With r²SCAN+U shifted to the HSE06 gap, we obtain for B<sub>7</sub>FFe<sub>3</sub>O<sub>13</sub> boracite a refractive index for 589 nm light polarised normal to the c axis of 1.70 and a refractive index n<sub>c</sub> at 589 nm of 1.68.